First-principles data

[HSE06] Cs2ZnGe3Te8 [P2_12_12_1, orthorhombic]: formation energy = -0.50 eV per atom
[r2SCAN] FeSb2O4 [P42/mbc]: formation energy = -1.38 eV per atom
[r2SCAN] bismuth orthosilicate (Bi4Si3O12) [I-43d, cubic]: formation energy = -2.18 eV per atom
[revPBE+D3] RbBiGeS4 [P21/c]: formation energy = -0.72 eV per atom